Nb$_{3}$GeC (Cmcm)
functional: r2SCAN meta-GGA
mean Bader basin volume V$_{Bader}$ of Nb: 14.4 Å³
mean Bader basin volume V$_{Bader}$ of Ge: 19.1 Å³
mean Bader basin volume V$_{Bader}$ of C: 11.5 Å³

Sm11Ni4In9 (Cmmm)
functional: r2SCAN meta-GGA
mean Bader basin volume V$_{Bader}$ of Sm: 21.0 Å³
mean Bader basin volume V$_{Bader}$ of Ni: 20.8 Å³
mean Bader basin volume V$_{Bader}$ of In: 31.0 Å³

Tl3Ca2PaS6 (C2/m)
functional: r2SCAN+rVV10
mean Bader basin volume V$_{Bader}$ of Tl: 29.8 Å³
mean Bader basin volume V$_{Bader}$ of Ca: 13.4 Å³
mean Bader basin volume V$_{Bader}$ of Pa: 18.6 Å³
mean Bader basin volume V$_{Bader}$ of S: 30.0 Å³

Mg14NiCrO16 (Pmmm)
functional: r2SCAN+U
mean Bader basin volume V$_{Bader}$ of Mg: 4.5 Å³
mean Bader basin volume V$_{Bader}$ of Ni: 8.6 Å³
mean Bader basin volume V$_{Bader}$ of Cr: 9.0 Å³
mean Bader basin volume V$_{Bader}$ of O: 13.7 Å³

TiBi (P4/nmm)
functional: r2SCAN+rVV10
mean Bader basin volume V$_{Bader}$ of Ti: 13.9 Å³
mean Bader basin volume V$_{Bader}$ of Bi: 34.5 Å³

ScMnCu4Ga2 (P4/mmm)
functional: r2SCAN meta-GGA
mean Bader basin volume V$_{Bader}$ of Sc: 10.3 Å³
mean Bader basin volume V$_{Bader}$ of Mn: 11.6 Å³
mean Bader basin volume V$_{Bader}$ of Cu: 14.3 Å³
mean Bader basin volume V$_{Bader}$ of Ga: 15.4 Å³

RbCaTaS$_{4}$ (P2$_{1}$/m)
functional: r2SCAN+rVV10
mean Bader basin volume V$_{Bader}$ of Rb: 28.5 Å³
mean Bader basin volume V$_{Bader}$ of Ca: 14.1 Å³
mean Bader basin volume V$_{Bader}$ of Ta: 14.1 Å³
mean Bader basin volume V$_{Bader}$ of S: 34.7 Å³

BaInGe (P3m1)
functional: r2SCAN meta-GGA
mean Bader basin volume V$_{Bader}$ of Ba: 30.1 Å³
mean Bader basin volume V$_{Bader}$ of In: 32.1 Å³
mean Bader basin volume V$_{Bader}$ of Ge: 33.0 Å³

Ba$_{2}$Pt$_{6}$GaAs (R-3m)
functional: r2SCAN meta-GGA
mean Bader basin volume V$_{Bader}$ of Ba: 25.8 Å³
mean Bader basin volume V$_{Bader}$ of Pt: 23.1 Å³
mean Bader basin volume V$_{Bader}$ of Ga: 13.2 Å³
mean Bader basin volume V$_{Bader}$ of As: 15.4 Å³

KCuPO$_{4}$ (P2$_{1}$)
functional: r2SCAN+U
mean Bader basin volume V$_{Bader}$ of K: 19.9 Å³
mean Bader basin volume V$_{Bader}$ of Cu: 11.6 Å³
mean Bader basin volume V$_{Bader}$ of P: 2.8 Å³
mean Bader basin volume V$_{Bader}$ of O: 16.0 Å³

Cs$_{3}$KAu$_{6}$S$_{5}$ (P31m)
functional: r2SCAN+rVV10
mean Bader basin volume V$_{Bader}$ of Cs: 35.8 Å³
mean Bader basin volume V$_{Bader}$ of K: 24.5 Å³
mean Bader basin volume V$_{Bader}$ of Au: 30.4 Å³
mean Bader basin volume V$_{Bader}$ of S: 28.9 Å³

Pa (I4/mmm)
functional: r2SCAN meta-GGA
mean Bader basin volume V$_{Bader}$ of Pa: 24.5 Å³

Au$_{9}$In$_{4}$ (P-43m)
functional: r2SCAN meta-GGA
mean Bader basin volume V$_{Bader}$ of Au: 20.1 Å³
mean Bader basin volume V$_{Bader}$ of In: 16.3 Å³

BeHCl (Cmc2$_{1}$)
functional: r2SCAN+rVV10
mean Bader basin volume V$_{Bader}$ of Be: 1.9 Å³
mean Bader basin volume V$_{Bader}$ of H: 10.4 Å³
mean Bader basin volume V$_{Bader}$ of Cl: 30.2 Å³

olivine-type CoPO$_{4}$
functional: r2SCAN+U
mean Bader basin volume V$_{Bader}$ of Co: 8.0 Å³
mean Bader basin volume V$_{Bader}$ of P: 2.8 Å³
mean Bader basin volume V$_{Bader}$ of O: 14.1 Å³

GdOsIrSi$_{2}$ (I-4m2)
functional: r2SCAN meta-GGA
mean Bader basin volume V$_{Bader}$ of Gd: 16.2 Å³
mean Bader basin volume V$_{Bader}$ of Os: 21.5 Å³
mean Bader basin volume V$_{Bader}$ of Ir: 21.8 Å³
mean Bader basin volume V$_{Bader}$ of Si: 12.1 Å³